Task: estimate the PET-OMAD-S+D3(BJ) (machine-learned potential) result for ordered Ga0.5Al0.5Sb in P-4m2 (under an applied pressure of 4 GPa) (remark: without LO-TO splitting).
Answer: highest zone-center phonon frequency 360 cm-1

In experiments on OsSi (P213), the formation enthalpy is -65.2 kJ/mol (298 K).
Task: estimate the PET-OMAD-S (machine-learned potential) result for B2 OsSi.
Answer: formation energy -0.41 eV/atom

Task: estimate the PET-OMAD-S (machine-learned potential) result for Ge1 Mo1 in P-6m2.
Answer: formation energy -0.15 eV/atom

Q: What does PET-OMAD-S (machine-learned potential) give for Pd2 Sc1 Sn1 in Fm-3m (lattice fixed to that of YPd2Sn)?
A: The shear modulus (Hill average) is 26.63 GPa, the Young's modulus (Hill average) is 72.26 GPa, the elastic constant C11 is 100.5 GPa, the elastic constant C12 is 75.78 GPa, the elastic constant C44 is 44.27 GPa and the Poisson's ratio (Hill average) is 0.357.